DFT results

Compound; Symmetry; Case; Theory; Remark; Result
dicobalt nitride (Co2N); #60; -; HSE06; -; calculated band gap Eg 0.00 eV
Fe5Pt3; P4/mmm; -; LDA; doubtful: it includes the strain energy of another functional's geometry; ΔHf -0.07 eV atom⁻¹
InAlB2Sb4; I-42m; -; MACE-MPA-0 (machine-learned potential); doubtful: it relaxed to a cell whose proportions differ from the given one's by over 8%; ΔHf 0.26 eV atom⁻¹
Al2Si2P3Br3; -; sheet; evGW0@PBEsol; -; calculated lowest direct band-gap energy E_dir 4.305 eV
CaIn2SiO6; #9; (001)-plane biaxial strain: -3.6%, cell clamped out of plane; r2SCAN0; -; calculated band gap Eg 5.19 eV
Pd7Li3; C2/m; on the lattice of Ni7Li3; LDA; doubtful: a control may not isolate what it is meant to, or may not be quite as described; electronic density of states near the Fermi level (within about 0.2 eV) 0.625 states/eV per atom
Co2AgAl4; R-3m; spins ferromagnetic; WC; -; "electronic density of states near the Fermi level (within about 0.4 eV) 0.586 states/eV per atom; near-EF spin polarization -19.86 %; max. atomic spin moment ms 0.583 μ_B"
lutetium scandate (LuScO3); #160; -; SevenNet-l3i5+D3(BJ) (machine-learned potential); -; lowest optical-branch frequency at the BZ center (negative for an imaginary mode) 114.4 cm^-1
C18H10Cl2O2S2; #2; uniaxial [100] strain of +1.5%, laterally clamped; HSE06+D3; -; "avg. NN distance rNN 1.264 Å; shortest bond length from O to its first coordination sphere 1.224 Å; longest O bond length in the first coordination shell 1.224 Å"
SrTlO6I; #149; -; MACE-MPA-0 (machine-learned potential); -; compression modulus 69 GPa
SrEu2Al6Ge6; #162; -; PET-OMat-S (machine-learned potential); -; "Hill-averaged shear modulus GH 31.74 GPa; E_VRH 79.98 GPa; single-crystal elastic constant C11 103.7 GPa; single-crystal elastic constant C12 32.37 GPa; single-crystal elastic constant C13 34.85 GPa; single-crystal elastic constant C33 89.06 GPa"
C5H3I2N; #42; uniaxial [100] strain of -0.75%; HSE06+D3; -; "calculated lowest direct band-gap energy E_dir 4.522 eV; energy difference ΔE with respect to the unstrained lattice 0.082 meV atom⁻¹; axial stress under uniaxial loading (tensile positive) -0.089 GPa"
GdCdAsO; #129; -2.4% (001) biaxial strain; HSE06; -; max. atomic spin moment ms 6.849 μ_B
Mn5Pd; #189; -; TPSS; -; calculated band gap Eg 0.00 eV
Sc4ZrFe5; #123; under 6 GPa; r2SCAN; doubtful: the run may have ended in a false, metastable or unconverged electronic or spin state; "electronic density of states near the Fermi level (within about 0.2 eV) 0.752 states/eV per atom; near-EF spin polarization -48.53 %; max. atomic spin moment ms 2.316 μ_B"
Pt5SnSb; #123; -; LDA; -; electronic density of states near the Fermi level (within about 0.2 eV) 0.448 states/eV per atom